HSE06 predicts that ZnS (wurtzite), Cd content 8.33% of cation sites (σ = 0, single SQS configuration, Zn44Cd4S48) (remark: this method missed its lab check) has a calculated band gap (counting any defect levels) of 3.2 eV.
ωB97M-V/SMD//B3LYP-D4 with 12 explicit outer waters and a learned potential's vibrations gives the aqueous conversion of [Bi(C6H4O2)(OH)(H2O)2] (square pyramidal, singlet, ligand bound by 2 phenolic O) to [Bi(C6H4O2)(OH)(H2O)3] (octahedral, singlet, ligand bound by 2 phenolic O) (balanced by liquid water; ligand, in any protonation state: catecholate) (remark: not checked against measurements; unsure by about 10 kJ/mol) a standard Gibbs energy change at 25 °C of 9.0 kJ/mol.
RPBE//r2SCAN+rVV10 gives the etch step (*N)SiF3 + Cl2(g) → *NCl + SiClF3(g) (Cl2 breaking the last Si-N back bond; once the site has reacted with 2 HF; the site also has a dative bond) on β-Si3N4(0001) with a mixed termination of 6.0 NH2 nm⁻² and 6.0 NH nm⁻² (in-plane cell area of 1.50 nm²) (remark: r2SCAN+rVV10 missed its lab check on barriers; a higher saddle may lie on the way; a lower path may exist; other bonds change too; the by-product is still bonded; the reference surface relaxed to a lower form) a reverse barrier (from the adsorbed products) of 1.29 eV.
PBEsol on HSE06 geometries predicts that interstitial H (charge +1; 0.1 Å into the amorphous SiO2 from the interface; nearest its centre are H at 0.0 Å, N at 1.0 Å and Si at 2.3 Å) in a stack of nitrided SiO2 on 4H-SiC(11-20) (remark: atoms' shifts narrowly missed their lab check; one small model of the interface) has an initial-state N 1s binding-energy shift caused by the defect (one atom 1.0 Å from the defect's centre) of 2.45 eV, an initial-state Si 2p binding-energy shift caused by the defect (one atom 2.3 Å from the defect's centre) of 0.88 eV, an initial-state O 1s binding-energy shift caused by the defect (one atom 2.3 Å from the defect's centre) of 0.75 eV, an initial-state Si 2p binding-energy shift caused by the defect (one atom 2.4 Å from the defect's centre, the lower in value of 2 sorts there) of 0.85 eV, an initial-state Si 2p binding-energy shift caused by the defect (one atom 2.4 Å from the defect's centre, the higher in value of 2 sorts there) of 0.96 eV and an initial-state O 1s binding-energy shift caused by the defect (one atom 2.5 Å from the defect's centre) of 0.76 eV.
HSE06 predicts that Al-site vanadium in CuAu-I AlGaAs2 (ordered compound, μ_i set to the pure elements) (remark: a hybrid suits this metal reservoir poorly; not checked against measurements) has a formation energy with Fermi level in mid gap of 0.63 eV, a most stable charge with Fermi level in mid gap of 0.00 e, a formation energy with Fermi level at valence band top (charge 0) of 0.63 eV and a formation energy with Fermi level at valence band top (charge -1) of 2.07 eV.
r2SCAN+rVV10 gives the band of the W-C stretch of CH bonded to two C and W (mixed with the symmetric W-C stretch of CH bonded to two C and two W; C-C stretch of CH bonded to two C and W; the lower in wavenumber of 2 such; one mode per cell) at the reacting site after the step RuCp2 → Ru(C5H5)* + C5H5* on clean W(110) (simulation cell of 1.1 nm²) (remark: such values missed their lab check in r2SCAN+rVV10; the product may have lower forms) a harmonic wavenumber of 357 cm-1 and a harmonic wavenumber with D in place of H of 342 cm-1.
r²SCAN gives Ti-site Mo in tetragonal strontium titanium trioxide (I4/mcm) (total magnetic moment 0 μB for q = +2 and 1 μB for q = +1) (remark: depends on the cell's size; may include a distortion of the host itself; such barriers missed their lab check, and real ones can be far lower) a classical capture barrier from the configuration-coordinate curves (hole capture at charge +1) of 0.46 eV.
HSE06 + one-dimensional multiphonon theory gives O-site C in polar orthorhombic hafnium(IV) oxide (Pca21) (O site with 4 Hf ligands, mean bond length 2.18 Å, net spin moment 0 μB when the charge is +4 and 1 μB when it is +3, metastable geometry at charge +4) (remark: it has rearranged away from the named sites; the repulsion is overstated; depends on where the coupling is taken; such values missed their lab check badly, and real capture can be far faster) a direct multiphonon capture cross-section at 300 K (hole capture at charge +3) of 8.9e-21 cm², a direct multiphonon capture cross-section at 150 K (hole capture at charge +3) of 7.8e-23 cm², a direct multiphonon capture cross-section at 450 K (hole capture at charge +3) of 1.2e-19 cm², a direct multiphonon capture coefficient at 300 K (hole capture at charge +3) of 5.6e-14 cm³/s and an activation energy of the capture cross-section near 300 K (hole capture at charge +3) of 0.17 eV.
RPBE on r2SCAN geometries predicts that Al-site Ni in RhAl (rhodium aluminide) (Pm-3m) (remark: not checked against measurements) has a solution energy (against bulk Ni and bulk Al) of 1.58 eV.
HSE06 gives P on C's site next to a vacancy of C in 4H-SiC (P63mc) (on the hexagonal site of C and the hexagonal site of C, net spin 1 μB at charge 0 and 0 μB at charge -1) (remark: one charge is never the lowest (negative U); such energies were too low in their lab check) a vertical emission energy if radiative (electron capture at charge 0) of 0.25 eV, a vertical photoionization energy (electron release from charge -1) of 1.55 eV, a vertical emission energy if radiative (hole capture at charge -1) of 1.59 eV and a vertical photoionization energy (hole release from charge 0) of 2.89 eV.
LAK on r2SCAN geometries predicts that an O atom (bonded to 4 In; 2.88 Å from the defect) at an O vacancy holding two H (charge 0; as two H on metals; the missing O was bonded to 2 In and 1 Zn; nearest metals Zn at 1.9 Å, In at 2.2 Å, In at 2.4 Å, Zn at 3.2 Å and In at 3.4 Å) in amorphous InZnO_x (In/Zn = 5/1) (remark: such values missed their lab check; a learned potential made the glass; the structure isn't a minimum in HSE06) has a quadrupole coupling C_Q of ¹⁷O of -1.76 MHz.
DD-r2SCAN gives a pair made of an O interstitial and S at a substitutional site in Si (elemental silicon) (net magnetization 1 μB (q = +1), 0 μB (q = 0), metastable geometry for q = 0) a transition level above valence band (+1/0) of 0.91 eV and a transition level below conduction band (+1/0) of 0.24 eV.
PBEsol on HSE06 geometries predicts that a pair made of N-site C and B-site C in h-boron nitride (spin-1/2 center in the -1 charge state, approximate point group C2v, lattice fixed to experiment) has a net spin on all the B atoms of 0.59 electrons, a net spin on all the C atoms of 0.33 electrons and a net spin on all the N atoms of 0.09 electrons.
LAK on r2SCAN geometries predicts that an O atom (bonded to 4 Zn at 1.96 to 2.00 Å) (the higher in coupling of 2 such) in amorphous GaZnO_x (Ga/Zn = 1/5) (defect-free, melt-quenched sample 4) (remark: such values missed their lab check; a learned potential made the glass; the sign means little, as η is near 1) has a quadrupole coupling C_Q of ¹⁷O of -1.48 MHz.
ωB97X-D3(BJ) predicts that an intermediate of the gas-phase ligand exchange NbI5 + Al(C2H5)3 → Nb(C2H5)I4 + Al(C2H5)2I (singlet, with both the old and the new bonds) has a Nb-I distance (bond that the reaction breaks) of 2.84 Å, a Nb-I Mayer bond order (bond that the reaction breaks) of 0.79, a Al-C distance (bond that the reaction breaks) of 2.13 Å, a Al-C Mayer bond order (bond that the reaction breaks) of 0.51, a Nb-C distance (bond that the reaction forms) of 2.43 Å and a Nb-C Mayer bond order (bond that the reaction forms) of 0.61.
LAK on r2SCAN geometries predicts that an O atom (bonded to 3 In and 1 Zn at 2.00 to 2.28 Å) in In-Ga-Zn oxide (amorphous, 5:1:6 metal atomic ratio) (defect-free, melt-quenched sample 5) (remark: such values missed their lab check; a learned potential made the glass; the sign means little, as η is near 1) has a quadrupole coupling C_Q of ¹⁷O of 1.64 MHz.